Simulation summary

crystal; functional; remark; result
single Pd atom on freestanding 1H-WSe2 monolayer with an Se divacancy formed by removing the top and bottom Se atoms of one column; rev-vdW-DF2 on r²SCAN+rVV10 geometries; not checked against measurements; penetration barrier through the sheet from the landing site 2.93 eV
one Co atom on free-standing monolayer h-BN with a six-atom hole (one ring) whose 6 rim atoms each carry one H; RPBE on r²SCAN+rVV10 geometries; "not checked against measurements; assumes that the spin changes freely"; penetration barrier through the sheet from the landing site 0.12 eV
single-atom Pb on a suspended graphene sheet with a 4N-substituted divacancy rim; HSE06+rVV10 on r²SCAN+rVV10 geometries; not checked against measurements; penetration barrier through the sheet from the landing site 5.02 eV
single Ru atom on freestanding monolayer 1H-WSe2 with a V_W defect; RPBE on r²SCAN+rVV10 geometries; "not checked against measurements; the saddle is unconfirmed; a trap on the path costs more to leave; from below, a trap on the path costs more to leave; leaving the opening costs more"; "energy barrier for penetration through the sheet from above, measured from the landing site 0.38 eV; through-sheet diffusion barrier from below, starting at the landing site 0.38 eV"
V adatom on a free-standing 1T-ZrS2 monolayer containing a single top-layer S vacancy; HSE06+rVV10 on r²SCAN+rVV10 geometries; "not checked against measurements; assumes that the spin changes freely"; "energy barrier for penetration through the sheet from above, measured from the landing site 1.77 eV; through-sheet diffusion barrier from below, starting at the landing site 2.09 eV"
one Cl atom on free-standing graphene with a six-atom hole (one ring) whose 6 rim atoms each carry one H; RPBE-D3(0) on r²SCAN+rVV10 geometries; "r2SCAN+rVV10 missed the one such barrier measured; partly strain, at r2SCAN+rVV10's lattice constant"; "penetration barrier through the sheet from the landing site 1.57 eV; transition-state energy ETS for penetration (isolated-atom reference) -0.13 eV; energy relative to ½ Cl2 (at the transition state for passing through) 1.17 eV"
Ni adatom on monolayer 1H-MoS2 (free-standing, one S vacancy in the upper face) under 4% biaxial tension; RPBE on r²SCAN+rVV10 geometries; "not checked against measurements; assumes that the spin changes freely"; "energy barrier for penetration through the sheet from above, measured from the landing site 2.70 eV; through-sheet diffusion barrier from below, starting at the landing site 1.71 eV"
one Cs adatom on free-standing monolayer 1H-MoS2 with a 21.8° pentagon-heptagon tilt boundary containing Mo-Mo bonds; rev-vdW-DF2 on r²SCAN+rVV10 geometries; not checked against measurements; penetration barrier through the sheet from the landing site 8.15 eV